Simulation summary

Q: What does r²SCAN give for NiIr₂Ge₃ (nickel iridium germanide) (R3̄c, #167)?
A: The resistivity × MFP, worst axis is 16.6 ×10⁻¹⁶ Ω m².

Task: estimate the r²SCAN result for ZrCo₄B₄ (zirconium cobalt boride) (P4₂/n, #86).
Answer: resistivity × MFP, worst axis 67.5 ×10⁻¹⁶ Ω m²

Q: What does r²SCAN give for MgPt₂In intermetallic (P4/mmm, #123)?
A: The resistivity × MFP, worst axis is 17.1 ×10⁻¹⁶ Ω m².

Q: What does r²SCAN give for TiV2Sn (P42/mmc)?
A: The resistivity × MFP, worst axis is 35.8 ×10⁻¹⁶ Ω m².